Computed values

r2SCAN+rVV10 run on 2H-MoTe2 (P63/mmc) with a substitutional Br_Te density of 5.4×10²⁰ cm⁻³ (2.08% of the Te sublattice), bulk layered crystal, periodic array of neutral dopants, at the undoped r2SCAN+rVV10 lattice, site symmetry m (remark: not checked against measurements; another form is close in energy, and other methods may prefer it) finished: average first-shell distance around bromine = 2.657 Å, shortest Br nearest-neighbor distance = 2.626 Å, length of the longest bond between bromine and its nearest neighbours = 2.672 Å, displacement Δr of Br relative to the host lattice site = 0.16 Å, M_tot per dopant = 0.99 Bohr magnetons, average nearest-neighbor distance of the replaced atom in the undoped crystal = 2.722 Å